Q: What does LDA give for wurtzite Al0.83Sc0.17N with compensating vacancies on 2.08% of the cation sites and compensating vacancies on 2.08% of the N sites (stress-free, one quasi-random Al39Sc8N47 cell, lowest unconstrained path found for polarization reversal in 48 formula units) (remark: not checked against measurements)?
A: The energy barrier for polarization reversal is 65.7 meV per formula unit.

Task: estimate the HSE06 on r2SCAN+rVV10 geometries result for o-HfO₂ (Pca2₁, polar) ((011) thin film, -2% biaxial misfit strain, collective polarization reversal with the roles of the polar and spacer layers interchanged) (remark: not checked against measurements).
Answer: energy barrier for polarization reversal 66.2 meV per formula unit

Task: estimate the LDA result for Si-doped polar orthorhombic HfO₂ (Pca2₁) with Si on 6.25% of cation sites ((111) film, ε_xx = ε_yy = 0%, single SQS cell (Hf₃₀Si₂O₆₄), lowest unconstrained switching pathway found, 32 f.u. switched) (remark: not checked against measurements).
Answer: energy barrier for polarization reversal 29.2 meV per formula unit

Task: estimate the LDA result for wurtzite AlN with Sc on 27.1% of the cation sites ((0001) film at 0% biaxial strain, one quasi-random Al35Sc13N48 cell, lowest unconstrained path found for polarization reversal in 48 formula units) (remark: not checked against measurements).
Answer: energy barrier for polarization reversal 74.7 meV per formula unit

Q: What does PBEsol give for Mg/Ta co-substituted wurtzite AlN with cation-site fractions of 8.33% Mg and 4.17% Ta (cell relaxed to zero stress, single Al₄₂Mg₄Ta₂N₄₈ SQS, lowest-energy polarization inversion path found with no imposed uniformity, 48 f.u.) (remark: not checked against measurements)?
A: The energy barrier for polarization reversal is 80.8 meV per formula unit.

Q: What does r2SCAN+rVV10 give for polar orthorhombic (Pca21) HfO2 with La on 3.12% of the cation sites, Sc on 3.12% of the cation sites and compensating vacancies on 1.56% of the O sites (stress-free, one quasi-random Hf30LaScO63 cell, uniform polarization reversal with the polar and spacer layers swapping roles) (remark: not checked against measurements; another path to the same state is lower)?
A: The energy barrier for polarization reversal is 93.7 meV per formula unit.

Q: What does PBEsol give for Ca-doped polar orthorhombic ZrO₂ (Pca2₁) with Ca on 3.12% of cation sites and charge-compensating vacancies on 1.56% of O sites ((111) film, +3% biaxial strain, Zr₃₁CaO₆₃ SQS cell, homogeneous polarization switching with polar and spacer layers interchanged) (remark: not checked against measurements)?
A: The energy barrier for polarization reversal is 15.5 meV per formula unit, the energy difference between the reversed and initial states at fixed dopant positions is 9.2 meV per formula unit and the spontaneous polarization P_s (half the switched charge along c) is 39.8 μC/cm2.

Task: estimate the LDA result for Ba-doped polar orthorhombic HfO₂ (Pca2₁) with Ba on 3.12% of cation sites and charge-compensating vacancies on 1.56% of O sites ((001) film, -2% biaxial strain, Hf₃₁BaO₆₃ SQS cell, homogeneous polarization switching via Pbcm with O crossing the cation planes) (remark: not checked against measurements).
Answer: energy barrier for polarization reversal 135.6 meV per formula unit, energy difference between the reversed and initial states at fixed dopant positions -0.2 meV per formula unit and spontaneous polarization P_s (half the switched charge along c) 63.7 μC/cm2

Q: What does PBEsol give for w-GaN:Lu with Lu at 4.17% of cation sites (0 GPa, one Ga₄₆Lu₂N₄₈ quasirandom supercell, spatially uniform +P to −P switching through P6_3/mmc) (remark: not checked against measurements)?
A: The energy barrier for polarization reversal is 432.1 meV per formula unit, the energy difference between the reversed and initial states at fixed dopant positions is 0.0 meV per formula unit and the spontaneous polarization P_s (half the switched charge along c) is 131.4 μC/cm2.

Q: What does HSE06 on r2SCAN+rVV10 geometries give for La-doped polar orthorhombic HfO₂ (Pca2₁) with La on 12.5% of cation sites and charge-compensating vacancies on 3.12% of O sites (zero stress, single Hf₂₈La₄O₆₂ SQS, homogeneous polarization switching via Pbcm, O ions crossing the cation planes) (remark: not checked against measurements; includes an atom's hop to another site)?
A: The energy barrier for polarization reversal is 200.4 meV per formula unit.

Task: estimate the r2SCAN result for orthorhombic Pca2₁ HfO₂ with Zr on 50% of cation sites, the dopants ordered in consecutive neighbouring cation planes perpendicular to the polar phase's b axis (uniform P → −P switching, O through the cation planes via Pbcm, unstressed Hf₁₆Zr₁₆O₆₄ cell) (remark: not checked against measurements).
Answer: energy barrier for polarization reversal 163.1 meV per formula unit, energy difference between the reversed and initial states at fixed dopant positions 0.0 meV per formula unit and spontaneous polarization P_s (half the switched charge along c) 68.6 μC/cm2

Task: estimate the r2SCAN+rVV10 result for w-AlN:Y with Y at 16.7% of cation sites ((0001) film, ε_xx = ε_yy = +3%, single SQS cell (Al₄₀Y₈N₄₈), lowest unconstrained switching pathway found, 48 f.u. switched) (remark: not checked against measurements).
Answer: energy barrier for polarization reversal 54.1 meV per formula unit

Q: What does PBEsol give for polar orthorhombic (Pca21) HfO2 with Al on 6.25% of the cation sites, Sc on 6.25% of the cation sites and compensating vacancies on 3.12% of the O sites (stress-free, one quasi-random Hf28Al2Sc2O62 cell, uniform polarization reversal with the polar and spacer layers swapping roles) (remark: not checked against measurements)?
A: The energy barrier for polarization reversal is 43.1 meV per formula unit, the energy difference between the reversed and initial states at fixed dopant positions is 30.1 meV per formula unit and the spontaneous polarization P_s (half the switched charge along c) is 42.5 μC/cm2.

Task: estimate the HSE06 on r2SCAN+rVV10 geometries result for oxygen-doped wurtzite GaN (6.25% of the anion sites) with 2.08% compensating cation vacancies (mechanically free, Ga₄₇N₄₅O₃ cell, lowest of the unconstrained pathways found for reversing the polarization of 48 formula units) (remark: not checked against measurements).
Answer: energy barrier for polarization reversal 102.7 meV per formula unit

Task: estimate the PBEsol result for Ti-doped polar orthorhombic ZrO₂ (Pca2₁) with Ti on 6.25% of cation sites ((111) film, -1% biaxial strain, Zr₃₀Ti₂O₆₄ SQS cell, homogeneous polarization switching with polar and spacer layers interchanged) (remark: not checked against measurements).
Answer: energy barrier for polarization reversal 38.7 meV per formula unit, energy difference between the reversed and initial states at fixed dopant positions 0.0 meV per formula unit and spontaneous polarization P_s (half the switched charge along c) 57.1 μC/cm2

Task: estimate the r2SCAN+rVV10 result for Y-doped polar orthorhombic ZrO₂ (Pca2₁) with Y on 6.25% of cation sites and charge-compensating vacancies on 1.56% of O sites (Zr₃₀Y₂O₆₃ SQS (one configuration), (111) film strained biaxially by +1%, collective polarization reversal, o-t-o path) (remark: not checked against measurements).
Answer: energy barrier for polarization reversal 27.9 meV per formula unit, energy difference between the reversed and initial states at fixed dopant positions 12.8 meV per formula unit, spontaneous polarization P_s (half the switched charge along c) 45.5 μC/cm2 and out-of-plane spontaneous polarisation 26.2 μC/cm2

Task: estimate the r2SCAN+rVV10 result for Co-doped polar orthorhombic HfO₂ (Pca2₁) with Co on 9.38% of cation sites and charge-compensating vacancies on 4.69% of O sites (cell relaxed to zero stress, single Hf₂₉Co₃O₆₁ SQS, lowest-energy polarization inversion path found with no imposed uniformity, 32 f.u.) (remark: not checked against measurements).
Answer: energy barrier for polarization reversal 19.2 meV per formula unit

Q: What does r2SCAN+rVV10 give for polar orthorhombic (Pca21) ZrO2 with Nb on 12.5% of the cation sites and compensating vacancies on 3.12% of the cation sites (stress-free, one quasi-random Zr27Nb4O64 cell, uniform polarization reversal through the tetragonal structure) (remark: not checked against measurements; the tetragonal structure is distorted)?
A: The energy barrier for polarization reversal is 41.8 meV per formula unit, the energy difference between the reversed and initial states at fixed dopant positions is 4.9 meV per formula unit and the spontaneous polarization P_s (half the switched charge along c) is 54.8 μC/cm2.

Q: What does HSE06 on r2SCAN+rVV10 geometries give for Ca/Hf co-substituted wurtzite AlN with cation-site fractions of 25% Ca and 25% Hf (0 GPa, one Al₂₄Ca₁₂Hf₁₂N₄₈ quasirandom supercell, spatially uniform +P to −P switching through P6_3/mmc) (remark: not checked against measurements)?
A: The energy barrier for polarization reversal is 104.9 meV per formula unit.

Q: What does r2SCAN give for Mg/Si co-substituted wurtzite AlN with cation-site fractions of 16.7% Mg and 16.7% Si (0 GPa, one Al₃₂Mg₈Si₈N₄₈ quasirandom supercell, spatially uniform +P to −P switching through P6_3/mmc) (remark: not checked against measurements)?
A: The energy barrier for polarization reversal is 253.5 meV per formula unit, the energy difference between the reversed and initial states at fixed dopant positions is 1.1 meV per formula unit and the spontaneous polarization P_s (half the switched charge along c) is 134.2 μC/cm2.

Task: estimate the LDA result for w-AlN:Ga with Ga at 16.7% of cation sites (cell relaxed to zero stress, single Al₄₀Ga₈N₄₈ SQS, lowest-energy polarization inversion path found with no imposed uniformity, 48 f.u.) (remark: not checked against measurements).
Answer: energy barrier for polarization reversal 98.6 meV per formula unit

Q: What does r2SCAN give for Mg-doped polar orthorhombic ZrO₂ (Pca2₁) with Mg on 3.12% of cation sites and charge-compensating vacancies on 1.56% of O sites ((111) film, ε_xx = ε_yy = +1%, single SQS cell (Zr₃₁MgO₆₃), lowest unconstrained switching pathway found, 32 f.u. switched) (remark: not checked against measurements; its saddle is one of uniform reversal)?
A: The energy barrier for polarization reversal is 23.3 meV per formula unit.

Q: What does r2SCAN give for polar orthorhombic (Pca21) HfO2 with Al on 6.25% of the cation sites and compensating vacancies on 1.56% of the O sites ((001) film at -2% biaxial strain, one quasi-random Hf30Al2O63 cell, uniform polarization reversal through the tetragonal structure) (remark: not checked against measurements)?
A: The energy barrier for polarization reversal is 74.6 meV per formula unit, the energy difference between the reversed and initial states at fixed dopant positions is 39.0 meV per formula unit and the spontaneous polarization P_s (half the switched charge along c) is 50.4 μC/cm2.

Q: What does HSE06 on r2SCAN+rVV10 geometries give for Mg/Si co-substituted wurtzite AlN with cation-site fractions of 25% Mg and 25% Si (0 GPa, one Al₂₄Mg₁₂Si₁₂N₄₈ quasirandom supercell, spatially uniform +P to −P switching through P6_3/mmc) (remark: not checked against measurements)?
A: The energy barrier for polarization reversal is 267.8 meV per formula unit.

Q: What does LDA give for Ca/Si co-substituted wurtzite GaN with cation-site fractions of 4.17% Ca and 4.17% Si (0 GPa, one Ga₄₄Ca₂Si₂N₄₈ quasirandom supercell, spatially uniform +P to −P switching through P6_3/mmc) (remark: not checked against measurements)?
A: The energy barrier for polarization reversal is 459.4 meV per formula unit, the energy difference between the reversed and initial states at fixed dopant positions is 1.9 meV per formula unit and the spontaneous polarization P_s (half the switched charge along c) is 135.5 μC/cm2.

Q: What does PBEsol give for zirconium-doped wurtzite GaN (12.5% of the cation sites) with 4.17% compensating cation vacancies (cell relaxed to zero stress, single Ga₄₀Zr₆N₄₈ SQS, lowest-energy polarization inversion path found with no imposed uniformity, 48 f.u.) (remark: not checked against measurements)?
A: The energy barrier for polarization reversal is 82.0 meV per formula unit.

Q: What does r2SCAN+rVV10 give for Sc-doped polar orthorhombic Hf₀.₅Zr₀.₅O₂ (Pca2₁) with Sc on 6.25% of cation sites and charge-compensating vacancies on 1.56% of O sites (Hf₁₅Zr₁₅Sc₂O₆₃ SQS (one configuration), (111) film strained biaxially by +3%, collective polarization reversal, o-t-o path) (remark: not checked against measurements)?
A: The energy barrier for polarization reversal is 21.0 meV per formula unit, the energy difference between the reversed and initial states at fixed dopant positions is 7.0 meV per formula unit, the spontaneous polarization P_s (half the switched charge along c) is 39.8 μC/cm2 and the out-of-plane spontaneous polarisation is 22.3 μC/cm2.

Q: What does r2SCAN give for wurtzite ZnO with Mg on 66.7% of the cation sites ((0001) film at +1% biaxial strain, one quasi-random Mg32Zn16O48 cell, lowest unconstrained path found for polarization reversal in 48 formula units) (remark: not checked against measurements)?
A: The energy barrier for polarization reversal is 50.8 meV per formula unit.

Q: What does r2SCAN+rVV10 give for Ti-doped polar orthorhombic Hf₀.₅Zr₀.₅O₂ (Pca2₁) with Ti on 6.25% of cation sites ((001) film, ε_xx = ε_yy = +2%, single SQS cell (Hf₁₅Zr₁₅Ti₂O₆₄), lowest unconstrained switching pathway found, 32 f.u. switched) (remark: not checked against measurements; the path passes a structure below both polar states; its saddle is one of uniform reversal)?
A: The energy barrier for polarization reversal is 6.0 meV per formula unit.

Task: estimate the LDA result for polar orthorhombic (Pca21) HfO2 with Ta on 12.5% of the cation sites and compensating vacancies on 3.12% of the cation sites (stress-free, one quasi-random Hf27Ta4O64 cell, lowest unconstrained path found for polarization reversal in 32 formula units) (remark: not checked against measurements).
Answer: energy barrier for polarization reversal 50.8 meV per formula unit

Q: What does PBEsol give for Zn/Ti co-substituted wurtzite GaN with cation-site fractions of 8.33% Zn and 8.33% Ti (0 GPa, one Ga₄₀Zn₄Ti₄N₄₈ quasirandom supercell, spatially uniform +P to −P switching through P6_3/mmc) (remark: not checked against measurements)?
A: The energy barrier for polarization reversal is 353.1 meV per formula unit, the energy difference between the reversed and initial states at fixed dopant positions is 1.3 meV per formula unit and the spontaneous polarization P_s (half the switched charge along c) is 131.6 μC/cm2.

Task: estimate the r2SCAN result for Ca/Hf co-substituted wurtzite GaN with cation-site fractions of 4.17% Ca and 4.17% Hf (cell relaxed to zero stress, single Ga₄₄Ca₂Hf₂N₄₈ SQS, lowest-energy polarization inversion path found with no imposed uniformity, 48 f.u.) (remark: not checked against measurements).
Answer: energy barrier for polarization reversal 102.0 meV per formula unit